Calculated properties

Calculations on a 2D sheet of ZrTeS₄ (P2/m) (2-layer stack) with HSE06+D3 yield an electron affinity of 4.57 eV.

Calculations on a sheet of In3Ga5Se4S4 (Pm) (2 layers) with rVV10 (remark: doubtful) yield an electron affinity of 4.71 eV.

With HISS, we obtain for the (100) surface of K2MnI5 (I4mm) (8.3 Å film) an electron affinity of 5.89 eV.

With DFT (r2SCAN), we obtain for a (112̄0)-oriented surface of Sr₃Bi₂ (P3̄m1) (d_slab = 5.6 Å) an electron affinity of 2.66 eV.

With DFT (r2SCAN), we obtain for a (010)-oriented surface of BaAu₂GeTe₄ (I222) (d_slab = 15.9 Å) an electron affinity of 4.71 eV.

Calculations on the (0001) surface of BiF3 (P-3c1) (10.7 Å film) with r2SCAN+SOC yield an electron affinity of 4.23 eV.

With hybrid DFT (HSE06), we obtain for a (112̄0)-oriented surface of CsYCdBr₆ (P312) (d_slab = 3.6 Å) an electron affinity of 2.45 eV.

With hybrid DFT (HSE06), we obtain for a (110)-oriented surface of MoGaO₄ (I4₁md) (d_slab = 6.9 Å) an electron affinity of 5.06 eV.